Simulation summary

Task: estimate the PET-OMat-S (machine-learned potential) result for LaLiZn2Al [Imm2].
Answer: modulus of rigidity (Hill average) 18.35 GPa, Hill Young's modulus EH 48.92 GPa, isotropic Poisson ratio (VRH) 0.333, polycrystalline longitudinal elastic wave velocity vl 3.856 km/s, vt (polycrystal) 1.930 km/s and Debye characteristic temperature from elastic data 235.6 K

Q: What does SevenNet-l3i5+D3(BJ) (machine-learned potential) give for Mg2CdHgTe4 [P3m1]?
A: The modulus of rigidity (Hill average) is 9.86 GPa, the Hill Young's modulus EH is 27.18 GPa, the elastic stiffness constant C11 is 49.75 GPa, the elastic stiffness constant C12 is 33.05 GPa, the elastic stiffness constant C13 is 27.65 GPa and the elastic stiffness constant C33 is 60.43 GPa.

Task: estimate the PET-OMat-S (machine-learned potential) result for KNaLiP [R3m].
Answer: modulus of rigidity (Hill average) 10.70 GPa, Hill Young's modulus EH 26.53 GPa, elastic stiffness constant C11 46.94 GPa, elastic stiffness constant C12 10.83 GPa, elastic stiffness constant C13 5.52 GPa and elastic stiffness constant C33 24.56 GPa

Task: estimate the DFT-PBEsol result for GaAl2P2Sb [I-4m2].
Answer: modulus of rigidity (Hill average) 39.23 GPa, Hill Young's modulus EH 99.65 GPa, elastic stiffness constant C11 133.5 GPa, elastic stiffness constant C12 29.06 GPa and elastic stiffness constant C13 53.67 GPa

Task: estimate the PET-OMat-S (machine-learned potential) result for HfRu2Ga [P4/mmm].
Answer: modulus of rigidity (Hill average) 90.32 GPa, Hill Young's modulus EH 234.7 GPa, elastic stiffness constant C11 296.4 GPa, elastic stiffness constant C12 146.8 GPa, elastic stiffness constant C13 134.4 GPa and elastic stiffness constant C33 331.6 GPa

Task: estimate the PET-OMat-S (machine-learned potential) result for TiNiCuZn [F-43m].
Answer: modulus of rigidity (Hill average) 39.73 GPa, Hill Young's modulus EH 108.9 GPa, elastic stiffness constant C11 158.3 GPa, elastic stiffness constant C12 131.7 GPa, elastic stiffness constant C44 79.28 GPa and isotropic Poisson ratio (VRH) 0.371

Q: What does GFN1-xTB (tight binding) give for Al4BAs5 [R3m]?
A: The modulus of rigidity (Hill average) is 27.28 GPa, the Hill Young's modulus EH is 73.43 GPa, the elastic stiffness constant C11 is 118.2 GPa, the elastic stiffness constant C12 is 62.78 GPa, the elastic stiffness constant C13 is 50.98 GPa and the elastic stiffness constant C33 is 151.4 GPa.

Q: What does MACE-MPA-0 (machine-learned potential) give for PtCoSi [F-43m]?
A: The modulus of rigidity (Hill average) is 64.76 GPa, the Hill Young's modulus EH is 173.6 GPa, the elastic stiffness constant C11 is 289.6 GPa, the elastic stiffness constant C12 is 127.5 GPa, the elastic stiffness constant C44 is 55.69 GPa and the isotropic Poisson ratio (VRH) is 0.341.

Task: estimate the PET-OMAD-S (machine-learned potential) result for La2AlSi2 [Immm].
Answer: modulus of rigidity (Hill average) 37.65 GPa, Hill Young's modulus EH 95.40 GPa, isotropic Poisson ratio (VRH) 0.267, polycrystalline longitudinal elastic wave velocity vl 4.710 km/s, vt (polycrystal) 2.656 km/s and Debye characteristic temperature from elastic data 311.8 K

Task: estimate the MACE-MPA-0 (machine-learned potential) result for PdCu7 [Fm-3m].
Answer: modulus of rigidity (Hill average) 51.59 GPa, Hill Young's modulus EH 137.5 GPa, elastic stiffness constant C11 171.6 GPa, elastic stiffness constant C12 119.2 GPa, elastic stiffness constant C44 80.98 GPa and isotropic Poisson ratio (VRH) 0.332

Q: What does PET-OMat-S (machine-learned potential) give for Rb2Cu2HfS4 [C222]?
A: The modulus of rigidity (Hill average) is 16.99 GPa, the Hill Young's modulus EH is 42.53 GPa, the isotropic Poisson ratio (VRH) is 0.252, the polycrystalline longitudinal elastic wave velocity vl is 3.374 km/s, the vt (polycrystal) is 1.944 km/s and the Debye characteristic temperature from elastic data is 220.3 K.

Q: What does PET-OMAD-S (machine-learned potential) give for Hf3C2N [I4/mmm]?
A: The modulus of rigidity (Hill average) is 169.5 GPa, the Hill Young's modulus EH is 412.1 GPa, the elastic stiffness constant C11 is 458.5 GPa, the elastic stiffness constant C12 is 175.6 GPa, the elastic stiffness constant C13 is 90.76 GPa and the elastic stiffness constant C33 is 542.6 GPa.

Task: estimate the MACE-MPA-0 (machine-learned potential) result for Sr2Cu2CdO2S2 [I4/mmm].
Answer: modulus of rigidity (Hill average) 30.33 GPa, Hill Young's modulus EH 78.62 GPa, elastic stiffness constant C11 138.8 GPa, elastic stiffness constant C12 72.41 GPa, elastic stiffness constant C13 33.75 GPa and elastic stiffness constant C33 71.49 GPa

Task: estimate the PET-MAD-S 1.6 (machine-learned potential) result for BaAu2GeTe4 [I222] (remark: doubtful: it relaxed to a cell whose proportions differ from the given one's by over 8%).
Answer: modulus of rigidity (Hill average) 9.85 GPa, Hill Young's modulus EH 26.54 GPa, isotropic Poisson ratio (VRH) 0.348, polycrystalline longitudinal elastic wave velocity vl 2.450 km/s, vt (polycrystal) 1.184 km/s and Debye characteristic temperature from elastic data 123.6 K

Task: estimate the DFT-PBEsol result for RhAlCu6 [P4/mmm].
Answer: modulus of rigidity (Hill average) 58.86 GPa, Hill Young's modulus EH 158.6 GPa, elastic stiffness constant C11 228.9 GPa, elastic stiffness constant C12 124.7 GPa, elastic stiffness constant C13 162.6 GPa and elastic stiffness constant C33 197.0 GPa

Task: estimate the PET-OMat-S (machine-learned potential) result for CdZn3S2Se2 [Amm2].
Answer: modulus of rigidity (Hill average) 25.74 GPa, Hill Young's modulus EH 67.15 GPa, isotropic Poisson ratio (VRH) 0.304, polycrystalline longitudinal elastic wave velocity vl 4.403 km/s, vt (polycrystal) 2.335 km/s and Debye characteristic temperature from elastic data 271.9 K

Task: estimate the MACE-MPA-0 (machine-learned potential) result for SrLa2YRu [P4/mmm].
Answer: modulus of rigidity (Hill average) 19.14 GPa, Hill Young's modulus EH 50.50 GPa, elastic stiffness constant C11 75.28 GPa, elastic stiffness constant C12 31.85 GPa, elastic stiffness constant C13 31.26 GPa and elastic stiffness constant C33 78.82 GPa

Task: estimate the MACE-MPA-0 (machine-learned potential) result for MgTiZn [P4/nmm] (remark: doubtful: it relaxed to a cell whose proportions differ from the given one's by over 8%).
Answer: modulus of rigidity (Hill average) 19.77 GPa, Hill Young's modulus EH 53.85 GPa, elastic stiffness constant C11 94.52 GPa, elastic stiffness constant C12 37.02 GPa, elastic stiffness constant C13 64.34 GPa and elastic stiffness constant C33 65.46 GPa

Q: What does DFT-r2SCAN give for RbPN2 [Fd-3m]?
A: The modulus of rigidity (Hill average) is 129.2 GPa, the Hill Young's modulus EH is 314.7 GPa, the elastic stiffness constant C11 is 291.7 GPa, the elastic stiffness constant C12 is 133.3 GPa and the elastic stiffness constant C44 is 179.3 GPa.

Task: estimate the PET-OMat-S (machine-learned potential) result for BaSb2Bi [C2/m].
Answer: modulus of rigidity (Hill average) 11.65 GPa, Hill Young's modulus EH 30.59 GPa, largest normal-mode wavenumber at the simulation cell's Brillouin-zone center 146.1 cm⁻¹, isotropic Poisson ratio (VRH) 0.313, polycrystalline longitudinal elastic wave velocity vl 2.569 km/s and vt (polycrystal) 1.341 km/s

Q: What does PET-OMAD-S (machine-learned potential) give for MgCd2Hg2Se5 [Imm2]?
A: The modulus of rigidity (Hill average) is 13.75 GPa, the Hill Young's modulus EH is 37.75 GPa, the isotropic Poisson ratio (VRH) is 0.372, the polycrystalline longitudinal elastic wave velocity vl is 3.302 km/s, the vt (polycrystal) is 1.489 km/s and the Debye characteristic temperature from elastic data is 164.7 K.

Q: What does SOGGA give for In4P3Sb [Amm2]?
A: The modulus of rigidity (Hill average) is 27.26 GPa, the Hill Young's modulus EH is 71.05 GPa, the isotropic Poisson ratio (VRH) is 0.303, the estimated Vickers hardness (empirical correlation) is 4.116 GPa, the polycrystalline longitudinal elastic wave velocity vl is 4.338 km/s and the vt (polycrystal) is 2.305 km/s.

Q: What does PET-OMAD-S (machine-learned potential) give for BaCaPdGa [R3m]?
A: The modulus of rigidity (Hill average) is 6.29 GPa, the Hill Young's modulus EH is 17.56 GPa, the elastic stiffness constant C11 is 54.22 GPa, the elastic stiffness constant C12 is 37.43 GPa, the elastic stiffness constant C13 is 18.69 GPa and the elastic stiffness constant C33 is 26.10 GPa.

Q: What does DFT (LDA) give for CsRbNa2Se2 [P4mm]?
A: The modulus of rigidity (Hill average) is 10.91 GPa, the Hill Young's modulus EH is 28.65 GPa, the elastic stiffness constant C11 is 45.82 GPa, the elastic stiffness constant C12 is 10.47 GPa and the elastic stiffness constant C13 is 20.34 GPa.